Calculated properties

We ran r2SCAN meta-GGA on a V_Zn⁰ center in monoclinic Sr9Cu2Zn4O14 [C2/m] (site 4i at 0.39 0 0.8, Zn-rich) and found that its unrelaxed formation energy is 5.83 eV.
When a neutral Al vacancy in B2 NiAl [Pm-3m] (Al-rich) is calculated with r2SCAN meta-GGA, the unrelaxed formation energy is 2.82 eV.
When a V_Ir⁰ center in rhombohedral Co2NiIrAl4 [R-3m] (Ir-rich) is calculated with r2SCAN meta-GGA, the unrelaxed formation energy is 2.95 eV.
We ran r2SCAN meta-GGA on a V_Ge⁰ center in olivine Mn2GeS4 (Ge-rich) and found that its unrelaxed formation energy is 4.69 eV.
When a V_Sn⁰ center in cubic barium tin oxide [Pm-3m] (Sn-rich) is calculated with r2SCAN meta-GGA, the unrelaxed formation energy is 12.47 eV and the change of net moment is 2 μB.
When a V_Ca⁰ center in rhombohedral Sr6CaZr(BO3)6 [R-3] (Ca-rich) is calculated with r2SCAN meta-GGA, the unrelaxed formation energy is 11.64 eV.
When a neutral Al vacancy in Cr4AlB6 [Cmmm] (Al-rich) is calculated with r2SCAN meta-GGA, the unrelaxed formation energy is 3.17 eV.
We ran r2SCAN meta-GGA on a V_Ti⁰ center in triclinic ordered Hf0.5Ti0.5O2 [P1] (site 1a at 0.0 0.38 0.24, Ti-rich) and found that its unrelaxed formation energy is 17.53 eV and its change of net moment is 2 μB.
When a V_Gd⁰ center in monoclinic Ca4GdO(BO3)3 (gadolinium calcium oxoborate) [Cm] (Gd-rich) is calculated with r2SCAN meta-GGA, the unrelaxed formation energy is 15.39 eV.
We ran r2SCAN meta-GGA on a V_C⁰ center in orthorhombic Ba4CaCu2O6(CO3) [Amm2] (C-rich) and found that its unrelaxed formation energy is 8.76 eV and its change of net moment is 2 μB.
We ran r2SCAN meta-GGA on a V_Si⁰ center in orthorhombic CuAl2Si2O7F2 [Pnma] (Si-rich) and found that its unrelaxed formation energy is 15.47 eV.
We ran r2SCAN meta-GGA on a V_Zr⁰ center in triclinic CaZrGeO5 [P-1] (site 1b at 0 0 0.5, Zr-rich) and found that its unrelaxed formation energy is 19.45 eV.
We ran r2SCAN meta-GGA on a neutral Ge vacancy in BaGe2O5 [Cmce] (site 8f at 0 -0.0 0.36, Ge-rich) and found that its unrelaxed formation energy is 10.77 eV and its change of net moment is 2 μB.
We ran r2SCAN meta-GGA on a V_Al⁰ center in hexagonal Sc3MnAl3Si2 [P-62m] (Al-rich) and found that its unrelaxed formation energy is 2.41 eV.
When a V_Sn⁰ center in monoclinic Ti9SnO20 [C2/m] (Sn-rich) is calculated with r2SCAN meta-GGA, the unrelaxed formation energy is 12.77 eV and the change of net moment is 2 μB.
We ran r2SCAN meta-GGA on a V_Si⁰ center in orthorhombic SrTiSi2O7 [Cmcm] (Si-rich) and found that its unrelaxed formation energy is 16.06 eV and its change of net moment is 2 μB.
We ran r2SCAN meta-GGA on a V_Si⁰ center in hexagonal CaNi2Si [P6_3/mmc] (Si-rich) and found that its unrelaxed formation energy is 3.78 eV.
We ran r2SCAN+rVV10 on a neutral Cr vacancy in CuAlCr4Te8 [F-43m] (Cr-rich) and found that its unrelaxed formation energy is 2.47 eV.
We ran r2SCAN meta-GGA on a neutral Sn vacancy in TiSnO4 [Cmmm] (Sn-rich) and found that its unrelaxed formation energy is 13.04 eV and its change of net moment is 2 μB.